DFT-r2SCAN gives the (001) surface of FeCo3Ge (iron cobalt germanide) (Cmcm, #63) (5.9 Å thick) a magnetization M of 1.6 μB per atom. DFT-HSE06 gives the intermetallic NiAg2Cu4(100) surface (I4mm, #107) (4.1 Å thick) a magnetization M of 0.1 μB per atom. DFT-PBEsol predicts that the intermetallic ScZrRuCo(110) surface (P4mm, #99) (6.7 Å thick) has a magnetization M of 0.0 μB per atom. DFT-r2SCAN gives the intermetallic MnFe2Ni2(0001) surface (R-3m, #166) (8.0 Å thick) a magnetization M of 2.3 μB per atom. DFT-PBEsol gives the (100) surface of Fe5O8 (iron oxide) (C2/m, #12) (14.3 Å thick) a magnetization M of 1.1 μB per atom. WC predicts that intermetallic V4Pd4Ag3Au (C2, #5) has a magnetization M of 0.0 μB per atom. DFT-PBEsol gives the (10-11) surface of Co7Pt6 (R-3m) (12.1 Å film) a magnetization M of 1.2 μB per atom. PBEsol+SOC predicts that the (010) surface of Mn2ZrWO8 (manganese zirconium tungsten oxide) (Cmmm, #65) (3.5 Å thick) (remark: not the ground state) has a magnetization M of 0.7 μB per atom. r²SCAN+rVV10 gives the gamma-MnO2(001) surface (C2/m, #12) (10.5 Å thick) (remark: not the ground state) a magnetization M of 1.0 μB per atom. HSE12s predicts that the intermetallic FePd2Au(110) surface (P4/mmm, #123) (7.8 Å thick) has a magnetization M of 1.0 μB per atom. DFT-r2SCAN gives the (11-20) surface of CsNiBr3 (cesium nickel bromide) (P63/mmc, #194) (7.4 Å thick) a magnetization M of 0.4 μB per atom. DFT-PBEsol predicts that intermetallic Co3CuNi4 (P2/m, #10) has a magnetization M of 0.9 μB per atom. DFT-PBEsol predicts that the (110) surface of VCo2Ga3 (P4/mmm) (5.9 Å film) (remark: doubtful) has a magnetization M of 0.2 μB per atom. DFT-HSE06 gives the (110) surface of Co5Si (cobalt silicide) (P4/mmm, #123) (9.1 Å thick) (remark: doubtful: the cells may be in different spin or electronic states, so their differences needn't come from the stated change) a magnetization M of 1.4 μB per atom. DFT-r2SCAN predicts that BaPbUCoO6 (F-43m) has a magnetization M of 0.3 μB per atom. PBEsol+SOC gives the (100) surface of HfFeGe (I4/mmm) (3.7 Å film) a magnetization M of 0.1 μB per atom.